DFT results

At the SCAN level, PdLi2H4 in I4/mmm, no. 139 shows a computed smallest valence-to-conduction band gap at the same k-point of 2.339 eV.
According to LDA, the (11-20) surface plane of ordered In0.5Ga0.5Sb in P3m1, no. 156 (6.7 Å thick film) has a computed smallest valence-to-conduction band gap at the same k-point of 0.901 eV. As measured, bulk In0.5Ga0.5Sb (alloy, F-43m) has a band gap of 0.43 eV.
According to r2SCAN+rVV10, InGaSe2 in Cm has a computed smallest valence-to-conduction band gap at the same k-point of 0.860 eV.
At the r2SCAN level, the (11-20) surface plane of PbHCl in P6_3/mmc, no. 194 (3.9 Å thick film) shows a computed smallest valence-to-conduction band gap at the same k-point of 1.576 eV.
According to HSE06@PBE, AlIn2P2As in P3m1, no. 156 has a computed smallest valence-to-conduction band gap at the same k-point of 1.131 eV.
At the PBE level, the (001) surface of rock-salt ScN in Fm-3m (4.5 Å film) shows a computed smallest valence-to-conduction band gap at the same k-point of 0.477 eV. As measured, bulk ScN (rock-salt, Fm-3m) has a smallest direct gap of 2.1 eV.
At the HSEsol level, the (100) surface of TiSiO4 in Cmmm (12.5 Å film) shows a computed smallest valence-to-conduction band gap at the same k-point of 2.738 eV.
According to PBE0@PBE, a (100)-oriented slab of ordered Ga0.8Al0.2P (film thickness ~9 Å, {310}-oriented with respect to the parent cubic axes) has a computed smallest valence-to-conduction band gap at the same k-point of 2.667 eV.
At the HSE06@PBE level, Hf2ZrS6 in C2/m shows a computed smallest valence-to-conduction band gap at the same k-point of 1.922 eV.
At the PBEsol level, the (1 1 0) surface plane of cubic aluminum phosphide (7.8 Å thick film) shows a computed smallest valence-to-conduction band gap at the same k-point of 1.760 eV. When bulk AlP (zincblende, F-43m) is measured, the smallest direct gap is 3.63 eV (at zone centre, extrapolated to 0 K).
According to GLLB-SC, the (10-10) surface plane of 2H-zinc sulphide (9.8 Å thick film) has a computed smallest valence-to-conduction band gap at the same k-point of 4.014 eV. In experiments on bulk ZnS (2H, P63mc), the band gap is 3.89 eV.
At the HSE06@PBE level, the (11-20) surface of wurtzite CdS in P63mc (8.2 Å film) shows a computed smallest valence-to-conduction band gap at the same k-point of 2.802 eV. As measured, bulk CdS (P63mc) has a band gap of 2.4 eV (bulk).
According to rev-vdW-DF2, a two-dimensional (2D) nanosheet of MoSeTe in P6_3mc, no. 186 (3-layer slab) has a computed smallest valence-to-conduction band gap at the same k-point of 0.227 eV.
At the PBE+D3 level, a sheet of BiInSb2Te6 in Cm (2 layers) shows a computed smallest valence-to-conduction band gap at the same k-point of 0.526 eV.
At the HSE06@PBE level, the (11-20) surface plane of BaCO3 (barium carbonate) in R3m, no. 160 (8.1 Å thick film) shows a computed smallest valence-to-conduction band gap at the same k-point of 5.551 eV.
According to B3LYP, a two-dimensional (2D) nanosheet of SnZrS4 in P2/m, no. 10 (1 monolayer) has a computed smallest valence-to-conduction band gap at the same k-point of 2.103 eV.